DFT results

r2SCAN meta-GGA predicts that Nb4Fe5Ni2Si(110) (space group C2/m, monoclinic) has an E_surf of 2.64 J m-2.

r2SCAN meta-GGA predicts that the (310) surface of Zr3P (space group P42/n) has an E_surf of 1.88 J m-2.